First-principles data

Al1 As8 Ga7 [F$\bar{4}$3m], hafnium incorporated on the gallium sublattice (Hf$_\text{Ga}$), an ordered alloy, on the 24g site with 4 As neighbours at a mean 2.46 Å
functional: DFT (r2SCAN)
distance from the Hf atom to its nearest neighbour, As (charge 0): 2.57 Å
displacement of the Hf atom from the lattice site (charge 0): 0.03 Å

CH$_3$OH(ads) → CH$_3$O(ads) + H(ads) on Mo(110) at a C$_6$H$_6$ precoverage of 1.7 nm⁻², 1.75 nm² cell
functional: rev-vdW-DF2
O-H distance in the transition state (breaking bond): 1.17 Å
magnitude of the transition state's imaginary frequency (rigid slab): 995 cm-1
net Bader charge on the adsorbate in the transition state: -0.37 e
zero-point correction to the forward barrier: -0.17 eV

amorphous indium gallium zinc oxide with an atomic ratio of In:Ga:Zn = 1:2:1, O atom (bonded to 3 In and 1 Zn; 3.48 Å from the defect) at an O vacancy (charge +2; the missing O was bonded to 1 In and 2 Zn; nearest metals Zn at 2.0 Å, In at 2.0 Å, Zn at 2.1 Å, Ga at 3.5 Å and In at 3.7 Å)
functional: DFT (r2SCAN)
remark: not checked against measurements; a learned potential made the glass; includes a lasting rearrangement of the glass; without the cell's charged background, about 0.2 eV higher per unit of positive charge; with the core hole its sign may differ
initial-state O 1s binding-energy shift (relative to its element's mean in the defect-free film): 0.23 eV
initial-state O 1s binding-energy shift (relative to the same atom without the defect): -0.06 eV

baddeleyite-type HfO$_2$, niobium incorporated on the hafnium sublattice (Nb$_\text{Hf}$), charge 0, spin 1/2, about C1 symmetry, nucleus: O with 1 Nb at 2.00 Å and 2 Hf at 2.07 to 2.13 Å, 2.0 Å from the atom with the most spin
functional: hybrid DFT (HSE06)
principal ¹⁷O hyperfine value (smallest in size): -3.18 MHz
principal ¹⁷O hyperfine value (middle in size): 6.18 MHz
principal ¹⁷O hyperfine value (largest in size): 9.54 MHz
core-polarization part of the isotropic ¹⁷O hyperfine coupling: 0.40 MHz